When a Cd_Mn center in rhombohedral Mn2Co4AlGe (R-3m, No. 166) (1/8 substitution) is calculated with r2SCAN+rVV10, the substitution energy is 2.60 eV.
We ran SevenNet-0+D3(BJ) (machine-learned potential) on a N_O center (next to 2 Ge) in orthorhombic YAlGeO5 (Pbam, No. 55) (1/20 substitution) and found that its substitution energy is 4.49 eV.